First-principles data

An O atom (neighbours Ga at 1.95 Å (which has 3 O), Ga at 1.97 Å (5 O), Ga at 2.00 Å (4 O), Ga at 2.10 Å (5 O); 2.22 Å from the defect) at an O vacancy (charge 0; the missing O was bonded to 3 Ga; nearest metals Ga at 1.6 Å, Ga at 1.6 Å, Ga at 1.9 Å, Ga at 3.4 Å and Ga at 3.5 Å) in Ga2O3 in the amorphous state (1 eV broadening applied, energy calibrant: measured ZnO peak) was studied in r²SCAN with a full core hole (remark: not checked against measurements; a learned potential made the glass), where its peak cross-section of the O K-edge absorption (1st of 4 peaks) equals 1.11 Mb, its peak cross-section of the O K-edge absorption (2nd of 4 peaks) equals 1.06 Mb, its peak cross-section of the O K-edge absorption (3rd of 4 peaks) equals 0.74 Mb and its peak cross-section of the O K-edge absorption (4th of 4 peaks) equals 0.66 Mb.